Simulation summary

arsenic triselenide (C2/m, monoclinic), Ar interstitial defect by DD-RSH-CAM (remark: this charge state isn't settled) => Ar–Se nearest-neighbour bond length for charge 0 2.93 Å